orthorhombic HfTi$_2$VO$_8$ (Pmmm), -2% uniaxial strain along [001]; GGA-PBEsol; density of states within about 0.4 eV of the Fermi level: 0.230 states/eV per atom; spin polarisation near the Fermi level: 92.50 %; largest spin moment on one atom: 0.994 μB; energy relative to the unstrained cell: 5.865 meV/atom; uniaxial stress, positive in tension: -8.622 GPa
WTaZrC3 (#164), -2.4% strain applied along the [1-100] axis; rSCAN; density of states within about 0.4 eV of the Fermi level: 0.303 states/eV per atom
trigonal Ta$_3$Nb$_3$C$_2$As$_4$ (P$\bar{3}$m1); DFT-LDA; density of states within about 0.4 eV of the Fermi level: 0.704 states/eV per atom
orthorhombic NaYIr$_5$Ag$_5$ (Cmm2), at 9 GPa; GGA-PBEsol; density of states within about 0.4 eV of the Fermi level: 0.613 states/eV per atom